K<sub>2</sub>Al<sub>2</sub>Sb<sub>2</sub>O<sub>7</sub> in P-3m1, #164 was studied in r²SCAN+rVV10, where its formation energy equals -2.37 eV per atom. Within PBE, Pt2NiGe in I4/mcm is found to have a formation energy of -0.30 eV per atom. Within r2SCAN, ZrCoSn in P-62m, #189 is found to have a formation energy of -0.44 eV per atom. Ca2Tl3In in P-3m1 was studied in r2SCAN, where its formation energy equals -0.36 eV per atom. RaBaCu<sub>4</sub>As<sub>4</sub> in Cmmm, #65 was studied in r2SCAN, where its formation energy equals -0.58 eV per atom. Tl<sub>3</sub>(SO<sub>4</sub>)F in P-43m, #215 was studied in r²SCAN+rVV10, where its formation energy equals -1.47 eV per atom. Ca<sub>2</sub>LaN<sub>2</sub> in P-3m1, #164 was studied in r2SCAN, where its formation energy equals -1.13 eV per atom. cubic scandium dodecaboride was studied in r2SCAN, where its formation energy equals -0.23 eV per atom. InGa<sub>2</sub>AsP<sub>2</sub> in Imm2, #44 was studied in r²SCAN+rVV10, where its formation energy equals -0.42 eV per atom. Within PBEsol, TaGa4 in Im-3m is found to have a formation energy of 0.07 eV per atom. Ca<sub>3</sub>LaBi<sub>3</sub> in R3c, #161 was studied in r²SCAN+rVV10, where its formation energy equals -1.15 eV per atom. Within r²SCAN+rVV10, Ag<sub>3</sub>TeI in Pc, #7 is found to have a formation energy of -0.11 eV per atom.